Calculated properties

Task: estimate the r²SCAN+rVV10 result for SnCl4 adsorbed on α-cristobalite SiO2(101) with 4.9 single silanols per nm² (coverage 0.61 per nm², intact).
Answer: shortest bond from adsorbate Sn to surface O 2.36 Å, shortest hydrogen bond (O-H···Cl, from the surface's H to the acceptor) 2.35 Å and largest change in Sn-Cl bond length on adsorption 0.047 Å

Q: What does r²SCAN+rVV10 give for Sn(OMe)4 adsorbed on hydroxylated α-Al2O3(0001), with 15.3 bridging OH per nm² (undissociated, 0.73 molecules/nm²)?
A: The shortest bond from adsorbate Sn to surface O is 2.08 Å, the shortest hydrogen bond (O-H···O, from the surface's H to the acceptor) is 1.75 Å and the largest change in Sn-O bond length on adsorption is 0.079 Å.